Simulation summary

Crystal & Space group & Theory & Result \\
\hline
Ru3Be intermetallic & P4/mmm & DFT (r2SCAN) & TDDFT absorption depth at 30.4 nm 20.0 nm; TDDFT absorption depth at 58.4 nm 4.6 nm; reflectivity at 30.4 nm (TDDFT) 0.84 %; reflectivity at 58.4 nm (TDDFT) 28.7 % \\
epsilon-TiH2 & I4/mmm & DFT (r2SCAN) & TDDFT absorption depth at 30.4 nm 9.9 nm; TDDFT absorption depth at 58.4 nm 14.4 nm; reflectivity at 30.4 nm (TDDFT) 1.47 %; reflectivity at 58.4 nm (TDDFT) 19.3 % \\
LiCaSnN & I4mm & DFT (r2SCAN) & TDDFT absorption depth at 30.4 nm 20.5 nm; TDDFT absorption depth at 58.4 nm 38.7 nm; reflectivity at 30.4 nm (TDDFT) 0.75 %; reflectivity at 58.4 nm (TDDFT) 0.40 % \\
BaP4S & P21/m & DFT (LDA) & TDDFT absorption depth at 30.4 nm 140.6 nm; TDDFT absorption depth at 58.4 nm 14.0 nm; reflectivity at 30.4 nm (TDDFT) 0.32 %; reflectivity at 58.4 nm (TDDFT) 9.5 %; ratio of the absorption depth at 30.4 nm to that at 58.4 nm 10.0 \\
lithium magnesium sulfide Li2MgS2 & P-3m1 & DFT (LDA) & TDDFT absorption depth at 30.4 nm 691.3 nm; TDDFT absorption depth at 58.4 nm 28.4 nm; reflectivity at 30.4 nm (TDDFT) 0.10 %; reflectivity at 58.4 nm (TDDFT) 5.1 %; ratio of the absorption depth at 30.4 nm to that at 58.4 nm 24.4 \\
technetium platinum boride Tc3Pt4B5 & P-6m2 & DFT (LDA) & TDDFT absorption depth at 30.4 nm 11.8 nm; TDDFT absorption depth at 58.4 nm 4.7 nm; reflectivity at 30.4 nm (TDDFT) 1.54 %; reflectivity at 58.4 nm (TDDFT) 34.6 % \\
ruthenium iridium carbide Ru2Ir7C & R3m & DFT (r2SCAN) & TDDFT absorption depth at 30.4 nm 14.2 nm; TDDFT absorption depth at 58.4 nm 3.5 nm; reflectivity at 30.4 nm (TDDFT) 2.4 %; reflectivity at 58.4 nm (TDDFT) 32.5 % \\
cesium aluminum chloride CsAlCl4 & I41/a & DFT (LDA) & TDDFT absorption depth at 30.4 nm 216.5 nm; TDDFT absorption depth at 58.4 nm 13.1 nm; reflectivity at 30.4 nm (TDDFT) 0.27 %; reflectivity at 58.4 nm (TDDFT) 7.3 %; ratio of the absorption depth at 30.4 nm to that at 58.4 nm 16.5 \\
lithium aluminum chloride LiAlCl4 & I-4 & DFT (LDA) & TDDFT absorption depth at 30.4 nm 479.3 nm; TDDFT absorption depth at 58.4 nm 13.6 nm; reflectivity at 30.4 nm (TDDFT) 0.24 %; reflectivity at 58.4 nm (TDDFT) 6.5 %; ratio of the absorption depth at 30.4 nm to that at 58.4 nm 35.2 \\
rubidium thorium chloride Rb2ThCl6 & P-3m1 & DFT (LDA) & TDDFT absorption depth at 30.4 nm 66.3 nm; TDDFT absorption depth at 58.4 nm 9.9 nm; reflectivity at 30.4 nm (TDDFT) 0.55 %; reflectivity at 58.4 nm (TDDFT) 7.5 %; ratio of the absorption depth at 30.4 nm to that at 58.4 nm 6.7 \\
CN & Pnnm & DFT (LDA) & TDDFT absorption depth at 30.4 nm 12.7 nm; TDDFT absorption depth at 58.4 nm 4.1 nm; reflectivity at 30.4 nm (TDDFT) 4.75 %; reflectivity at 58.4 nm (TDDFT) 34.0 % \\
lithium thorium bromide Li2ThBr6 & P-31m & DFT (LDA) & TDDFT absorption depth at 30.4 nm 73.0 nm; TDDFT absorption depth at 58.4 nm 13.5 nm; reflectivity at 30.4 nm (TDDFT) 0.41 %; reflectivity at 58.4 nm (TDDFT) 4.7 %; ratio of the absorption depth at 30.4 nm to that at 58.4 nm 5.4 \\
iridium platinum beryllium boride IrPtBeB2 & P4/nmm & DFT (LDA) & TDDFT absorption depth at 30.4 nm 16.1 nm; TDDFT absorption depth at 58.4 nm 6.1 nm; reflectivity at 30.4 nm (TDDFT) 1.76 %; reflectivity at 58.4 nm (TDDFT) 27.9 % \\
cesium sodium chromium chloride Cs2NaCrCl6 & Fm-3m & DFT (LDA) & TDDFT absorption depth at 30.4 nm 115.5 nm; TDDFT absorption depth at 58.4 nm 9.9 nm; reflectivity at 30.4 nm (TDDFT) 0.33 %; reflectivity at 58.4 nm (TDDFT) 12.9 %; ratio of the absorption depth at 30.4 nm to that at 58.4 nm 11.7 \\
molybdenum beryllium boride MoBeB4 & P-6m2 & DFT (LDA) & TDDFT absorption depth at 30.4 nm 18.2 nm; TDDFT absorption depth at 58.4 nm 7.9 nm; reflectivity at 30.4 nm (TDDFT) 1.09 %; reflectivity at 58.4 nm (TDDFT) 31.2 % \\
cubic Cl3MgRb & - & DFT (LDA) & TDDFT absorption depth at 30.4 nm 99.1 nm; TDDFT absorption depth at 58.4 nm 9.8 nm; reflectivity at 30.4 nm (TDDFT) 0.42 %; reflectivity at 58.4 nm (TDDFT) 9.4 %; ratio of the absorption depth at 30.4 nm to that at 58.4 nm 10.1 \\
cobalt ruthenium sulfide CoRuS4 & P21/c & DFT (LDA) & TDDFT absorption depth at 30.4 nm 43.0 nm; TDDFT absorption depth at 58.4 nm 7.3 nm; reflectivity at 30.4 nm (TDDFT) 0.61 %; reflectivity at 58.4 nm (TDDFT) 31.5 %; ratio of the absorption depth at 30.4 nm to that at 58.4 nm 5.9 \\
Be5CN2 & I-4m2 & DFT (LDA) & TDDFT absorption depth at 30.4 nm 45.1 nm; TDDFT absorption depth at 58.4 nm 8.6 nm; reflectivity at 30.4 nm (TDDFT) 1.05 %; reflectivity at 58.4 nm (TDDFT) 33.9 % \\
magnesium iridium boride MgIr3B & Pm-3m & DFT (r2SCAN) & TDDFT absorption depth at 30.4 nm 14.8 nm; TDDFT absorption depth at 58.4 nm 6.4 nm; reflectivity at 30.4 nm (TDDFT) 1.47 %; reflectivity at 58.4 nm (TDDFT) 19.7 % \\